Compound & Space group & Case & Functional & Remark & Electron band mass [m_e] \\
\hline
2H-SnS2 & P-3m1 & 2D sheet, 2-layer stack & PBE+D3(BJ) & - & 0.39 \\
epsilon-InSe & P-6m2 & sheet, 3 layers & rSCAN & - & 0.16 \\
1T-HfS2 & - & - & GLLB-SC & - & 0.66 \\
In3Ga3Se4Te2 & Cm & sheet, 2 layers & revTPSS & - & 0.16 \\
1T-HfSe2 & P-3m1 & - & PBE+D3(BJ) & doubtful: the gap is so narrow that the bands may be inverted & 0.40 \\
ordered InSe0.5S0.5 & P-3m1 & - & DFT-LDA & doubtful: the gap is so narrow that the bands may be inverted & 0.07 \\
MgVAsO6 & Cm & - & SCAN & - & 2.99 \\
SnGe2SiO8 & Pm & - & DFT (PBEsol) & - & 0.25 \\
SrPbMgMoO6 & I-4 & - & DFT (PBEsol) & - & 1.12 \\
ScGe2SbS5 & P3m1 & 2D sheet, 1 ML & DFT-LDA & - & 1.28 \\
ScInGeSiO7 & P1 & - & revPBE & - & 0.45 \\
InGaSc2O6 & R3 & - & DFT (PBE) & - & 0.39 \\
BaSr3Mg2P3Cl3 & Cm & - & DFT (PBEsol) & - & 0.29 \\
MoTeSe & C2/m & 2D sheet, 1 ML & GLLB-SC & - & 0.51 \\
ordered WS0.5Se1.5 & C2/m & - & r2SCAN+D3(BJ) & doubtful & 0.50 \\
MgCd2Cl6 & P-31m & - & PBE+D3(BJ) & - & 0.40 \\